HISS run on Sc4RhPd2Ga(10-10) surface (R-3m, no. 166), 4.0 Å film (remark: doubtful: it includes the strain energy of another functional's geometry) finished: surface energy = 1.53 J/m²
rev-vdW-DF2 run on Pt3Cu2(110) surface (P4/m, no. 83), 17.2 Å film (remark: doubtful: it includes the strain energy of another functional's geometry) finished: surface energy = 2.20 J/m²
r2SCAN run on AuAl8 (I4/mmm), (110) surface, 12.0 Å film (remark: doubtful: it includes the strain energy of another functional's geometry) finished: surface energy = 1.07 J/m²
PET-OMat-S (machine-learned potential) run on CaCo2B2N(100) surface (I4/mmm, no. 139), 5.1 Å film finished: surface energy = 1.88 J/m²
r2SCAN run on Y3PtAl3Si2(10-10) surface (P-62m, no. 189), 17.8 Å film finished: surface energy = 1.19 J/m²
HSEsol run on MgHf2Ni4Al(11-20) surface (P-3m1, no. 164), 10.3 Å film (remark: doubtful: it includes the strain energy of another functional's geometry) finished: surface energy = 2.05 J/m²
optB88-vdW run on BaMgAu2Zn2(10-10) surface (P-3m1, no. 164), 11.7 Å film (remark: doubtful: it includes the strain energy of another functional's geometry) finished: surface energy = 1.31 J/m²
PBEsol run on monoclinic wolframite-type cupric tungstate(001) surface, 10.0 Å film (remark: not the ground state) finished: surface energy = 0.87 J/m²
vdW-DF2 run on BaCaSb(101) surface (P4/nmm, no. 129), 12.9 Å film finished: surface energy = 0.42 J/m²
HSE06 run on Mg4YPt2(001) surface (P42/mnm, no. 136), 8.9 Å film (remark: doubtful: it includes the strain energy of another functional's geometry) finished: surface energy = 1.08 J/m²
SevenNet-l3i5 (machine-learned potential) run on ordered Mn2Ga0.5Al2.5(010) surface (C2/m, no. 12), 7.9 Å film finished: surface energy = 1.30 J/m²
MACE-MPA-0 (machine-learned potential) run on lanthanum cobaltate(100) surface (Pnma, no. 62), 10.6 Å film finished: surface energy = 0.83 J/m²
PBEsol run on PdCuSn2 (P-3m1), (11-20) surface, 6.1 Å film finished: surface energy = 1.08 J/m²
HSE06 run on MgZnSi2O6 (C2/c), (001) surface, 9.9 Å film finished: surface energy = 1.25 J/m²
r2SCAN run on MnAg3Se4(100) surface (I-42m, no. 121), 5.8 Å film finished: surface energy = 0.37 J/m²
r2SCAN run on La2GaAl2Ge(11-20) surface (P-6m2, no. 187), 8.6 Å film finished: surface energy = 1.24 J/m²
PET-OMAD-S (machine-learned potential) run on alpha-sodium tetrahydroaluminate(101) surface, 4.5 Å film finished: surface energy = 0.21 J/m²
HSE12+SOC run on Ba2MgF6(10-10) surface (P-3m1, no. 164), 5.0 Å film (remark: doubtful: it includes the strain energy of another functional's geometry) finished: surface energy = 0.67 J/m²
r2SCAN+rVV10 run on Ti5Si(100) surface (Cmmm, no. 65), 5.9 Å film finished: surface energy = 2.02 J/m²
HSE06 run on Tl2HgSiSe4(100) surface (I-42m, no. 121), 11.9 Å film (remark: doubtful: it includes the strain energy of another functional's geometry) finished: surface energy = 0.11 J/m²
HSEsol run on Ge2Si5C(010) surface (Cm, no. 8), 3.7 Å film (remark: doubtful: it includes the strain energy of another functional's geometry) finished: surface energy = 1.06 J/m²
HSE06 run on PbSn2Te3(100) surface (Immm, no. 71), 9.0 Å film (remark: doubtful: it includes the strain energy of another functional's geometry) finished: surface energy = 0.20 J/m²
r2SCAN+rVV10 run on TiCu2Al4(11-20) surface (R3m, no. 160), 4.2 Å film finished: surface energy = 1.53 J/m²
PBEsol run on Ca2Cu3Ga(10-10) surface (P63/mmc, no. 194), 13.8 Å film finished: surface energy = 0.83 J/m²